DFT results

A-type lanthanum oxide, Zn interstitial (Zn_i) by r²SCAN with HSE06 band edges (remark: a lower state may be missing; r2SCAN misplaces the host's 4f levels; a charge may not be stable; the host's gap may be too narrow) → transition level (3−/4−) above Ev 5.27 eV, transition level (3−/4−) below Ec 0.02 eV
monoclinic HfO2 (space group P21/c), Zr on Hf's site next to interstitial H, net spin 1 μB at charge 0 and 0 μB at charge -1, in a metastable form at charge -1 by r²SCAN (remark: one charge is never the lowest (negative U); one charge would lose its carrier to a band; this method missed its lab check) → acceptor level (0/−) above Ev 4.67 eV, acceptor level (0/−) below Ec -0.08 eV
an extra Cu atom in amorphous Y2Si2O7, mean over cells' lowest sites by HSE06 on r²SCAN geometries (remark: not checked against measurements; a learned potential made the glass) → double donor level (2+/+) above Ev 2.38 eV, transition level (+/−) above Ev 4.44 eV
monoclinic zirconia (space group No. 14), Ge at the Zr position (GeZr) by DD-RSH-CAM (remark: the carriers may be the host's own; a charge may not be stable) → transition level (2+/0) above Ev 1.74 eV, transition level (2+/0) below Ec 4.55 eV
Si_Ga point defect in suspended monolayer GaSe by dielectric-dependent range-separated hybrid r²SCAN (remark: one charge is never the lowest in HSE06 (negative U); such values missed their lab check) → donor level (+/0) above Ev 2.60 eV, donor level (+/0) below Ec 1.14 eV, Fermi-level position of the +1/0 charge-state transition, with the vacuum level as zero -4.19 eV, acceptor level (0/−) above Ev 2.56 eV, acceptor level (0/−) below Ec 1.18 eV, Fermi-level position of the 0/-1 charge-state transition, with the vacuum level as zero -4.24 eV
wurtzite gallium nitride (space group No. 186), Si at the Ga position next to a N vacancy defect (SiGa–VN), N↑ − N↓ equivalent to 1 μB at q = +1 and 0 μB at q = 0 by r²SCAN (remark: the pair isn't bound at some charges; this method missed its lab check) → donor level (+/0) above Ev 2.25 eV, donor level (+/0) below Ec 0.11 eV
tungstenite (tungsten disulfide) (space group No. 194), Ru at the W position (RuW) by DD-RSH-CAM (remark: less sure for a partly filled d or f shell) → donor level (+/0) above Ev 0.35 eV, donor level (+/0) below Ec 1.26 eV
C-for-S substitution in a freestanding 1T-phase HfS2 monolayer by rev-vdW-DF2 (remark: such values missed their lab check) → double donor level (2+/+) above Ev -0.14 eV, double donor level (2+/+) below Ec 1.36 eV, Fermi-level position of the +2/+1 charge-state transition, with the vacuum level as zero -6.66 eV
3C-silicon carbide, Bi at the C position (BiC) by HSE06 + a hydrogenic model with r²SCAN's band mass (remark: spin-orbit coupling matters here, and is left out; this method missed its lab check) → donor level (+/0) above Ev 2.19 eV, donor level (+/0) below Ec 0.04 eV
platinum adatom on a free-standing trigonal-prismatic (2H) MoTe2 monolayer by r²SCAN+rVV10 (remark: the carrier is lower when delocalised; the same atoms are lower as another defect; such values missed their lab check) → acceptor level (0/−) above Ev 1.45 eV, acceptor level (0/−) below Ec -0.27 eV, Fermi-level position of the 0/-1 charge-state transition, with the vacuum level as zero -3.63 eV
a-C:H (36% H) containing one added Ru atom, ground-state site in each structural model, averaged over models by r²SCAN (remark: not checked against measurements; the glass is a bond-switching model) → donor level (+/0) above Ev 0.62 eV, acceptor level (0/−) above Ev 1.99 eV
2H-WSe2 (space group P63/mmc), Sr on W's site by HSE06 (remark: not converged with the cell's size) → acceptor level (0/−) above Ev 0.24 eV, acceptor level (0/−) below Ec 1.28 eV, double acceptor level (−/2−) above Ev 1.08 eV, double acceptor level (−/2−) below Ec 0.44 eV
β-silicon nitride, Au at the Si position (AuSi), total magnetization (μB): 0 for q = -1, 1 for q = -2, metastable minimum for q = -2 by r²SCAN (remark: the spin is unsure; this method missed its lab check) → double acceptor level (−/2−) above Ev 1.97 eV, double acceptor level (−/2−) below Ec 3.02 eV
YAG (YAG) (space group No. 230), Si at the Al position (SiAl), Wyckoff position 24d, coordinated by 4 O at an average distance of 1.77 Å by DD-RSH-CAM (remark: the host's gap may be too wide; this method missed its lab check) → donor level (+/0) above Ev 7.27 eV, donor level (+/0) below Ec 0.81 eV
arsenic triselenide (space group No. 12), Br at the Se position (BrSe), 4i Wyckoff site, 3 As neighbours, mean distance 2.62 Å by DD-RSH-CAM (remark: this method missed its lab check) → transition level (+/−) above Ev 0.80 eV, transition level (+/−) below Ec 0.14 eV
zinc-blende GeSi, Ce at the Si position (CeSi) by DD-RSH-CAM (remark: less sure for a partly filled d or f shell; not converged with the cell's size; not checked against measurements) → transition level (+/−) above Ev 0.50 eV, transition level (+/−) below Ec 0.51 eV
zinc-blende GaSb (space group F-43m), interstitial Mo by r²SCAN+rVV10 with HSE06 band edges (remark: an unsure finite-size correction; a lower state may be missing; spin-orbit coupling matters here, and is left out; less sure for a partly filled d or f shell) → donor level (+/0) above Ev 0.39 eV, donor level (+/0) below Ec 0.49 eV
rock-salt magnesium oxide, Ba at the Mg position (BaMg) by r²SCAN with HSE06 band edges + a polaron self-interaction correction (remark: the host's gap may be too narrow) → donor level (+/0) above Ev 1.25 eV, donor level (+/0) below Ec 5.29 eV
hafnon (hafnium silicate), C at the Si position (CSi) by HSE06 (remark: the host's gap may be too narrow) → transition level (0/2−) above Ev 5.61 eV, transition level (0/2−) below Ec 1.60 eV
Si_Se point defect in suspended monolayer InSe by r²SCAN+rVV10 + SOC (remark: such values missed their lab check) → acceptor level (0/−) above Ev 1.53 eV, acceptor level (0/−) below Ec 0.52 eV, Fermi-level position of the 0/-1 charge-state transition, with the vacuum level as zero -4.71 eV, double acceptor level (−/2−) above Ev 2.45 eV, double acceptor level (−/2−) below Ec -0.41 eV, Fermi-level position of the -1/-2 charge-state transition, with the vacuum level as zero -3.79 eV
α-GeTe (space group R3m), interstitial B by G0W0@r²SCAN + r²SCAN+rVV10 relaxation energies (remark: a lower state may be missing; spin-orbit coupling matters here, and is left out; a charge may not be stable; not converged with the cell's size; not checked against measurements) → triple acceptor level (2−/3−) above Ev 0.45 eV
zinc-blende indium phosphide (space group No. 216), P vacancy defect (VP), N↑ − N↓ equivalent to 0 μB at q = +3 and 1 μB at q = +2 by DD-r²SCAN (remark: one charge is never the lowest (negative U)) → triple donor level (3+/2+) above Ev 0.42 eV, triple donor level (3+/2+) below Ec 1.06 eV
a-In2O3 with interstitial O, site optimized at q = 0 to a peroxide unit, with In neighbors 2.21, 2.45 and 2.57 Å from one O and 2.18 and 2.23 Å from the other by HSE06 (remark: a learned potential made the glass; not checked against measurements, and a related check on crystals missed; one site in one model) → transition level (0/2−) above Ev 1.60 eV
corundum-type gallium oxide, Nb at the Ga position (NbGa) by DD-RSH-CAM (remark: less sure for a partly filled d or f shell; the host's gap may be too wide) → double donor level (2+/+) above Ev 4.49 eV, double donor level (2+/+) below Ec 1.41 eV, donor level (+/0) above Ev 5.38 eV, donor level (+/0) below Ec 0.53 eV